First-principles data

When a shorted capacitor of polar (Pca21) Hf0.5Zr0.5O2 (111) between Ru(0001) electrodes (6 cation planes thick, ordered alloy, hcp Ru strained to fit the film, abrupt single-domain model, polarization counted from cubic fluorite, with Nb in place of the metal of the electrode's first plane at its top interface, polarized toward the top interface, at the interface that the polarization points away from) is calculated with r²SCAN+rVV10 (remark: not checked against measurements; the film became distorted at an interface), the 2D density of Hf(film)···Ru(electrode) close contacts is 15.5 per nm², the d$_{min}$(Hf_film–Ru_electrode) is 2.99 Å and the mean interfacial bond length between film Hf and electrode Ru is 3.41 Å.